B1 Ga1 N1 P1 (#187) by r2SCAN+D4 → volume per atom 16.5 Å³ per atom
C4 Fe1 Nb5 Rh10 (#83) by DFT-PBE → volume per atom 13.4 Å³ per atom
NaZn4Bi2 (R-3m) by MACE-MPA-0 (machine-learned potential) → volume per atom 24.7 Å³ per atom
Nb1 O10 Sb2 Ta1 (#6) by DFT-PBEsol → volume per atom 13.8 Å³ per atom
Al3 As4 Ga1 (#9) by DFT (r2SCAN) → volume per atom 22.9 Å³ per atom
TiSi (Cmmm), -1.5% biaxial strain in the (001) plane by DFT (LDA) → volume per atom 13.5 Å³ per atom
Co2 Pd1 Pt1 (#47), spins alternating (001) planes by DFT-PBE → volume per atom 13.4 Å³ per atom
magnesium zirconium trioxide (#99) by DFT (r2SCAN) → volume per atom 14.2 Å³ per atom
C3 Si2 (#160), at 6 GPa by DFT-PBEsol → volume per atom 9.1 Å³ per atom
MnCl3 (R-3) by rev-vdW-DF2 → volume per atom 22.4 Å³ per atom
Ge2 Si2 Ti1 Zr1 (#22), -1.5% biaxial strain in the (001) plane by PET-OMat-S (machine-learned potential) → volume per atom 16.1 Å³ per atom
S4 Se2 Sn3 (#164), P-3m1 order with 33% unlike pairs by PBE+D3(BJ) → volume per atom 23.4 Å³ per atom
Ge1 Ir3 Pt1 Si3 (#6), +1.6% uniaxial strain along [010] by DFT-PBEsol → volume per atom 14.7 Å³ per atom
Al3 As3 In1 N1 (#8), +1% biaxial strain in the (001) plane by CHGNet 0.3.0 (machine-learned potential) → volume per atom 21.3 Å³ per atom
BaCaV2O6 (P-6m2) by DFT-PBE → volume per atom 13.1 Å³ per atom
EuDyCoGe2 (C2/m) by PBE+U → volume per atom 21.6 Å³ per atom